Simulation summary

crystal; symmetry; case; method; remark; result
Si3CGe2(1 0 0) slab; No. 119; slab thickness = 5.4 Å; DFT-LDA; doubtful: the cell's symmetry or starting geometry may have kept it from a lower structure; "mean distance to the nearest neighbour 2.151 Å; distance between the film's outermost nuclei 4.670 Å; shortest distance between two atoms 1.858 Å"
TiSiC2; No. 1; neutral Si vacancy (site 2 of 4), vs. pure elements, 48 atoms/cell; revPBE; doubtful: it includes the strain energy of another functional's geometry; formation energy 4.97 eV
BN; -; Si substituting for N in a sheet, 1 in 16; GGA-PBEsol; -; "net spin moment of the cell 1 μB; largest spin moment on one atom 0.148 μB"
ZnCdSeTe(11-20) slab; No. 160; slab thickness = 10.5 Å; PET-OMat-S (machine-learned potential); -; surface energy 0.11 J/m²
GeHfSn2Si2N8; No. 6; -; r²SCAN; doubtful: it includes the strain energy of another functional's geometry; energy of mixing from GeSn3Si2N8 and GeHf3Si2N8 in the Pm structure -8.001 meV/atom
Y2GaInN4; No. 111; -; PBE0@PBE; -; "calculated widest gap near the Fermi level 2.215 eV; calculated gap between filled and empty levels 2.215 eV"
InAlN2; Cm; neutral In interstitial, 36-atom cell; r²SCAN; doubtful: the moment doesn't fit the electron count, so bands are partly filled on this k-mesh; "net spin moment of the cell 0.702 μB; largest spin moment on one atom 0.057 μB"
CuNi(0 0 1) slab; No. 12; slab thickness = 16.8 Å; AM05; -; calculated band gap 0.00 eV
Al2NP; P3m1; under -0.5% of biaxial strain in the (0001) plane (on the ordered crystal's own axes); HSE06+D3(BJ); -; calculated gap between filled and empty levels 0.131 eV
GaAl3PAs3; Cm; (010) surface, 4.0 Å film; WC; -; electron affinity 3.80 eV
CsPbI2Br perovskite; P4/mmm; -; HSE; doubtful: it includes the strain energy of another functional's geometry; energy of mixing from CsPbBr3 and CsPbI3 in the Pm-3m structure 3.111 meV/atom
SnZn2Cd2Ge3O12; No. 146; -; MACE-MPA-0 (machine-learned potential); -; "elastic constant C44 11.02 GPa; highest zone-centre vibration of the computed cell 633.4 cm⁻¹; energy of mixing from CdZnSn2O6 and CdZnGe2O6 in the R3 structure 14.73 meV/atom; Poisson's ratio (Hill average) 0.332"